First-principles data

detailed balance with unit sticking on rev-vdW-DF2 predicts that SiBrCl3/TiSi(210) (Si termination, lattice parameters b < c < a) (remark: this method missed its lab check on binding energies) has a log10 of the desorption rate constant in s⁻¹ (200 °C) of 10.0, a log10 of the desorption rate constant in s⁻¹ (300 °C) of 11.1 and a log10 of the desorption rate constant in s⁻¹ (400 °C) of 11.8.

PBE0-D3(BJ) gives gaseous La(iBu)3 a dipole moment of 1.11 D, a HOMO energy of -5.49 eV, a calculated HOMO-LUMO gap of 4.67 eV, a zero-point energy of 935.1 kJ/mol, a standard entropy at 298 K of 601 J/(mol K) and a harmonic wavenumber of the strongest infrared band of 2544 cm-1.

r²SCAN+rVV10 predicts that a shorted capacitor of wurtzite Al0.67Sc0.33N (0001) between Nb-ended NbN(111) electrodes (8 cation planes thick, ordered alloy with zigzag chains of the rarer cation, rock-salt NbN strained to fit the film, abrupt single-domain model) (remark: not checked against measurements; the electrode is strained by up to 5.0%) has an out-of-plane zero-field polarization of the structure in the film's middle (counted from the layered hexagonal structure) of 102.0 μC/cm², an electric displacement field in the film's middle of 100.2 μC/cm² and an out-of-plane strain in the film's middle (relative to the bulk at the same in-plane lattice) of -0.5 %.

r²SCAN+rVV10//rev-vdW-DF2 gives the N2H4* + F* → NH2NH* + HF* step on the (111) surface of Mo (remark: the same calculation in rev-vdW-DF2 missed its lab check; a lower minimum lies just before the saddle) an activation barrier from the separately adsorbed reactants of 0.50 eV.

DFT (PBEsol) predicts that polar orthorhombic (Pca21) Hf0.5Zr0.5O2 with Sm on 12.5% of the cation sites and compensating vacancies on 3.12% of the O sites (stress-free, one quasi-random Hf14Zr14Sm4O62 cell, single domain, axis 1 the long one and 3 along the polarization as counted from fluorite) (remark: not checked against measurements; the polar phase is strongly distorted; functionals disagree widely) has a piezoelectric constant d33 of 1.1 pm/V and a piezoelectric constant d33,f of a clamped film (along c) of 0.82 pm/V.

ωB97M-V//ωB97X-D3(BJ) gives the gas-phase dissociation Ta(CH2Ph)Cl4⁺ → TaCl4⁺ + CH2Ph (remark: not checked against measurements) a dissociation energy at 0 K of 1.01 eV.

r2SCAN meta-GGA predicts that an O atom (bonded to 3 Hf at 2.03 to 2.57 Å and 1 Ti at 2.16 Å; 2.4 Å into the monoclinic HfO2(001) from the electrode's outer plane) in a stack of monoclinic HfO2(001) between TiN(111) electrodes (remark: one small model of the interface) has a Bader charge of O (ground state) of -1.38 e and a gain of electrons on the atom with a core hole (in the bands within about 1 eV of the Fermi level) of -0.01.

HSE06 on r²SCAN+rVV10 geometries gives a free-standing (100) film of 7 cation layers cut from polar orthorhombic (Pca21) Hf0.5Zr0.5O2 (polar axis c, Hf and Zr in alternate planes, bare) (remark: this method missed its lab check; the k-mesh can miss a band edge) an ionisation energy (from the bulk band edge, polarization's positive face) of 8.52 eV and an ionisation energy (from the bulk band edge, polarization's negative face) of 8.77 eV.

r²SCAN with semicore states gives an O atom (bonded to 1 Ga and 3 Zn at 1.91 to 2.12 Å) in low-density a-InGaZnO4 model with ρ = 4.75 g·cm⁻³ (sample 1, generated by quenching, no defect introduced) (remark: such values missed their lab check; a learned potential made the glass) a quadrupole coupling C_Q of ¹⁷O of -2.37 MHz.

harmonic transition-state theory on r²SCAN+rVV10//rev-vdW-DF2 predicts that CH2CHCH2* → CH2CCH2* + H* on Cu(111) (remark: the same calculation in rev-vdW-DF2 missed its lab check on barriers) has a log10 of the forward rate constant in s⁻¹ (200 °C) of -1.3, a log10 of the forward rate constant in s⁻¹ (300 °C) of 1.2, a log10 of the forward rate constant in s⁻¹ (400 °C) of 3.0 and a log10 of the backward rate constant in s⁻¹ (300 °C, per site at unit coverages) of 7.6.

HSE06 hybrid DFT predicts that the point defect V(O) in A-type lanthanum sesquioxide (ground-state configuration in each charge state) (remark: the supercell may bias an open shell's anisotropy; its two charges lie on unlike sites or axes; not checked against measurements) has a transition level above the valence band top at a hydrostatic volume change of -1.5% (+2/+1) of 3.684 eV, a transition level above the valence band top at a hydrostatic volume change of +1.5% (+2/+1) of 3.671 eV, a transition level above the valence band top at -2% biaxial strain in the (001) plane (+2/+1) of 3.785 eV, a transition level above the valence band top at +2% biaxial strain in the (001) plane (+2/+1) of 3.543 eV, a transition level above the valence band top at -1% strain under uniaxial stress along [100] (+2/+1) of 3.656 eV and a transition level above the valence band top at +1% strain under uniaxial stress along [100] (+2/+1) of 3.656 eV.

transition-state theory on ωB97M-V//r²SCAN+rVV10 gives the reaction O-[C5H15N2Si]* + Ru(EtCp)2 → O-Ru(EtCp)* + [C5H15N2Si]EtCp (Ru(EtCp)2 = bis(ethylcyclopentadienyl)ruthenium) at a full inhibitor layer of tris(dimethylamino)(methyl)silane (bound by SiMe(NMe2)3 + H* → SiC5H15N2* + C2H7N; 1.4 per nm²) on amorphous SiO2 with 4.1 OH per nm² (1.45 nm² cell, gas at 10 Pa) (remark: not checked against measurements; from a constrained structure, not a true saddle; one patch of a glass that a learned potential made; the slab has a lower form; with estimated vibrations) a log10 of the rate constant of the reaction from the adsorbed state in s⁻¹ (250 °C) of -37.8.